{"formula": "calcium metaborate-I", "xc": "r2SCAN meta-GGA", "total magnetic moment per atom [μB per atom]": 0.00}
{"formula": "BaSrAl6", "sg": "Amm2", "xc": "BEEF-vdW", "total magnetic moment per atom [μB per atom]": 0.00}
{"formula": "monoclinic Ge₃As₂", "sg": "C2/m", "xc": "r2SCAN meta-GGA", "total magnetic moment per atom [μB per atom]": 0.00}
{"formula": "cubic Rb₂PtH₆", "sg": "Fm3̄m", "xc": "r2SCAN meta-GGA", "total magnetic moment per atom [μB per atom]": 0.00}
{"formula": "cubic LuZr₃", "sg": "Pm3̄m", "xc": "DFT (PBE)", "total magnetic moment per atom [μB per atom]": 0.00}
{"formula": "tetragonal Sr₂CaTeO₆", "sg": "I4/m", "xc": "r2SCAN meta-GGA", "total magnetic moment per atom [μB per atom]": 0.00}
{"formula": "HfHg2B", "sg": "P-3m1", "xc": "r2SCAN meta-GGA", "total magnetic moment per atom [μB per atom]": 0.00}
{"formula": "magnetoplumbite-type lead hexaaluminate", "xc": "r2SCAN meta-GGA", "total magnetic moment per atom [μB per atom]": 0.00}